crystal; system; method; remark; vacuum-referenced Mo 3d5/2 binding-energy shift from Mo bonded to 6 C in gas-phase molybdenum hexacarbonyl (using the adsorbate-free surface's work function) [eV]
bare Pd(111); "Mo atom (in Cl4Mo; bonded to 4 Cl, and to 4 Pd of the surface) of the adsorbed product of the step MoCl5 → MoCl4* + Cl*, coverage 0.95 per nm²"; RPBE ΔSCF on r2SCAN+rVV10 geometries; "not checked against measurements; may be in another magnetic state; the product may have lower forms; less sure for a transition metal in a compound"; -1.09